crystal & space group & case & method & remark & result & expt. \\
\hline
Ruddlesden-Popper MnSr$_2$O$_4$ & - & pressure: 6 GPa & DFT (PBE) & doubtful & DOS near E$_F$ (about ±0.2 eV) 0.066 states/eV per atom; spin polarisation near the Fermi level 99.70 % & - \\
orthorhombic Fe$_4$KCsAs$_4$ & Cmmm & - & RPBE & - & DOS near E$_F$ (about ±0.2 eV) 0.786 states/eV per atom; spin polarisation near the Fermi level -66.87 %; max. atomic spin moment m$_s$ 0.962 μB & - \\
monoclinic Pt$_3$NiGe$_2$Si$_2$ & Pm & - & vdW-DF-cx & - & DOS near E$_F$ (about ±0.2 eV) 0.293 states/eV per atom & - \\
cubic MnTe & Fm$\bar{3}$m & pressure: 3 GPa & DFT (PBE) & - & DOS near E$_F$ (about ±0.2 eV) 0.678 states/eV per atom; average electron speed at the Fermi level 5.380 10⁵ m/s; spin polarisation near the Fermi level -27.04 %; max. atomic spin moment m$_s$ 4.102 μB; enthalpy relative to the zinc-blende phase -126.2 meV per atom & MnTe (NiAs type, P63/mmc) at ambient pressure: ordered moment = 5 μB (for Mn) \\
orthorhombic TaTiC$_2$ & Pmmn & +1.5% shear deformation between [001] and [100] & r²SCAN+rVV10 & - & DOS near E$_F$ (about ±0.2 eV) 0.283 states/eV per atom; energy relative to the unstrained structure 1.937 meV per atom; tangential stress 3.866 GPa & - \\
monoclinic Ni$_3$PtGe$_2$Si$_2$ & Pm & - & DFT (r2SCAN) & - & DOS near E$_F$ (about ±0.2 eV) 0.275 states/eV per atom & - \\
HfZrW4 & F-43m & +3% biaxial strain in the (001) plane & DFT-LDA & - & DOS near E$_F$ (about ±0.2 eV) 0.466 states/eV per atom & - \\
tetragonal NiCo$_2$Ag & P4mm & - & DFT-LDA & - & DOS near E$_F$ (about ±0.2 eV) 1.083 states/eV per atom; average electron speed at the Fermi level 2.750 10⁵ m/s; spin polarisation near the Fermi level -65.84 %; max. atomic spin moment m$_s$ 1.656 μB & - \\
Pb2GeSn & R3m & - & DFT (r2SCAN) & - & DOS near E$_F$ (about ±0.2 eV) 0.206 states/eV per atom; average electron speed at the Fermi level 7.054 10⁵ m/s & - \\
CuAlH4 & Cmmm & - & PBE+D4+U & - & DOS near E$_F$ (about ±0.2 eV) 0.011 states/eV per atom & - \\
cubic CuPbK$_2$Cl$_6$ & Fm$\bar{3}$m & - & DFT (PBEsol) & doubtful & DOS near E$_F$ (about ±0.2 eV) 0.175 states/eV per atom & - \\
tetragonal In$_2$CaSi$_2$ & P4mm & +1% biaxial strain parallel to (001) & rSCAN & doubtful & DOS near E$_F$ (about ±0.2 eV) 0.165 states/eV per atom & - \\
monoclinic TiZr$_4$N$_5$ & C2/m & (001) in-plane biaxial strain of +3%, no out-of-plane cell relaxation & DFT (PBEsol) & - & DOS near E$_F$ (about ±0.2 eV) 0.407 states/eV per atom & - \\
PbSnO2Se & I4mm & - & DFT (PBEsol) & - & DOS near E$_F$ (about ±0.2 eV) 0.407 states/eV per atom & - \\
PtAuIn2Ge2 & R-3m & - & DFT-LDA & - & DOS near E$_F$ (about ±0.2 eV) 0.396 states/eV per atom & - \\
D022 Al$_3$Ta & I4/mmm & uniaxial strain ∥ [110]: +2%, transverse dimensions constant & rev-vdW-DF2 & - & DOS near E$_F$ (about ±0.2 eV) 0.159 states/eV per atom; average electron speed at the Fermi level 3.380 10⁵ m/s & - \\
Al & - & (001) in-plane biaxial strain of +2%, no out-of-plane cell relaxation & DFT (PBE) & - & DOS near E$_F$ (about ±0.2 eV) 0.395 states/eV per atom; average electron speed at the Fermi level 15.17 10⁵ m/s; mean biaxial stress (tension positive) 3.374 GPa & - \\
S$_2$Te$_2$VW & P$\bar{6}$m2, No. 187 & - & DFT (PBEsol) & - & DOS near E$_F$ (about ±0.2 eV) 0.411 states/eV per atom; spin polarisation near the Fermi level -31.35 %; max. atomic spin moment m$_s$ 0.649 μB & - \\
rhombohedral InSbSe$_3$ & R3m & pressure: 8 GPa & DFT (PBEsol) & - & DOS near E$_F$ (about ±0.2 eV) 0.368 states/eV per atom & - \\
orthorhombic Nb$_2$TaC$_3$ & Amm2 & lattice parameters set to TaNb$_2$N$_3$ values & DFT (PBEsol) & - & DOS near E$_F$ (about ±0.2 eV) 0.705 states/eV per atom & - \\
β′-ZnAg & Pm$\bar{3}$m & +2.25% shear deformation between [001] and [110] & PW91 & - & DOS near E$_F$ (about ±0.2 eV) 0.243 states/eV per atom; average electron speed at the Fermi level 14.20 10⁵ m/s & - \\
Al$_2$Ti$_5$C$_3$ MAX phase & - & +0.5% biaxial strain parallel to (10$\bar{1}$0) & DFT (PBEsol) & - & DOS near E$_F$ (about ±0.2 eV) 0.334 states/eV per atom; energy relative to the unstrained structure 0.710 meV per atom; mean biaxial stress (tension positive) 1.767 GPa & - \\
orthorhombic Ni$_2$PbO$_3$ & Cmmm & lattice parameters set to PbPd$_2$O$_3$ values & DFT-LDA & - & DOS near E$_F$ (about ±0.2 eV) 0.875 states/eV per atom; spin polarisation near the Fermi level -57.51 %; max. atomic spin moment m$_s$ 0.647 μB & - \\
rhombohedral Ni$_4$GeSi$_3$ & R3 & +0.5% biaxial strain parallel to (0001) & DFT (r2SCAN) & - & DOS near E$_F$ (about ±0.2 eV) 0.315 states/eV per atom; energy relative to the unstrained structure 0.473 meV per atom; mean biaxial stress (tension positive) 1.331 GPa & - \\
rhombohedral Mo$_3$Ru$_4$ & R$\bar{3}$m & lattice parameters set to Ru$_4$Co$_3$ values & DFT-LDA & - & DOS near E$_F$ (about ±0.2 eV) 1.005 states/eV per atom & - \\
orthorhombic Ti$_3$TaSi$_4$ & Pmmm & -1% uniaxial deformation along [001] & DFT (PBEsol) & - & DOS near E$_F$ (about ±0.2 eV) 0.593 states/eV per atom; energy relative to the unstrained structure 0.704 meV per atom; σ (uniaxial, tension positive) -1.399 GPa & - \\
cubic InZnGe & F$\bar{4}$3m & lattice parameters set to LiInGe values & DFT-LDA & - & DOS near E$_F$ (about ±0.2 eV) 0.478 states/eV per atom; average electron speed at the Fermi level 9.772 10⁵ m/s & - \\
orthorhombic RuSr$_2$O$_2$S$_2$ & Imm2 & - & vdW-DF-C09 & - & DOS near E$_F$ (about ±0.2 eV) 0.444 states/eV per atom & - \\
W3Re & P2/m & +2% biaxial strain in the (001) plane, other dimensions held & WC & - & DOS near E$_F$ (about ±0.2 eV) 0.742 states/eV per atom; average electron speed at the Fermi level 5.873 10⁵ m/s & - \\
orthorhombic MnGaSr$_2$O$_5$F & Pmmm & +4.5% shear deformation between [100] and [001] & DFT (PBEsol) & not the ground state; doubtful & DOS near E$_F$ (about ±0.2 eV) 0.092 states/eV per atom; spin polarisation near the Fermi level 83.95 % & - \\
Ag2PdSn & Pm & - & DFT (PBE) & - & DOS near E$_F$ (about ±0.2 eV) 0.396 states/eV per atom & - \\
orthorhombic Ga$_2$AgCo & Amm2 & - & DFT (r2SCAN) & - & DOS near E$_F$ (about ±0.2 eV) 0.429 states/eV per atom; average electron speed at the Fermi level 5.985 10⁵ m/s & - \\